CoPt2Ni in R-3m, no. 166
functional: PBEsol
c-axis resistivity–mean free path product: 10.90 10⁻¹⁶ Ω m²

AgNiAl3 in R3m, no. 160
functional: PBE
c-axis resistivity–mean free path product: 9.040 10⁻¹⁶ Ω m²

AgCuAl3 in R3m, no. 160
functional: PBE
c-axis resistivity–mean free path product: 10.01 10⁻¹⁶ Ω m²

Hf2TiC3 in P-3m1, no. 164
functional: PBEsol
c-axis resistivity–mean free path product: 23.04 10⁻¹⁶ Ω m²

PtNi2CuAl2 in P4mm, no. 99
functional: PBE
c-axis resistivity–mean free path product: 13.05 10⁻¹⁶ Ω m²

NiMo2 in P-3m1, no. 164, same cell size and shape as NiAl2
functional: PBEsol
c-axis resistivity–mean free path product: 9.476 10⁻¹⁶ Ω m²

LaAl2Zn2 in P-3m1, no. 164
functional: PBE
c-axis resistivity–mean free path product: 11.29 10⁻¹⁶ Ω m²

HfNb2WN2 in P4mm, no. 99
functional: PBEsol
c-axis resistivity–mean free path product: 26.61 10⁻¹⁶ Ω m²

WC-type NbN in P-6m2
functional: AM05
c-axis resistivity–mean free path product: 70.07 10⁻¹⁶ Ω m²

TiCrC in R3m
functional: PBE
c-axis resistivity–mean free path product: 12.74 10⁻¹⁶ Ω m²

2H-TaS2 in P6_3/mmc, no. 194
functional: PBE+D3(BJ)
c-axis resistivity–mean free path product: 74.86 10⁻¹⁶ Ω m²

SrAl2Ge2 in P-3m1, no. 164
functional: PBE
c-axis resistivity–mean free path product: 198.0 10⁻¹⁶ Ω m²

HfTi2CN2 in I4mm, no. 107
functional: PBE
c-axis resistivity–mean free path product: 20.37 10⁻¹⁶ Ω m²

Pt2In3 in P-3m1, no. 164
functional: PBEsol
c-axis resistivity–mean free path product: 28.04 10⁻¹⁶ Ω m²

AgCuIn2 in P3m1, no. 156
functional: PBEsol
c-axis resistivity–mean free path product: 10.35 10⁻¹⁶ Ω m²

LaMg2Ge2 in P-3m1, no. 164
functional: PBEsol
c-axis resistivity–mean free path product: 15.87 10⁻¹⁶ Ω m²